First-principles data

At the r2SCAN+rVV10 level, a W atom (bonded to 6 C) of intact adsorbed W(CO)6 on amorphous Al2O3 with 7.2 F per nm² (coverage 0.90 per nm²) (remark: one small patch, and a learned potential made the glass; the surface is metastable, as it has a lower form) shows a shortest bond length W-C of 1.99 Å, a longest bond length W-C of 2.08 Å and a height above the adsorbate-free surface's top heavy atom of 2.0 Å.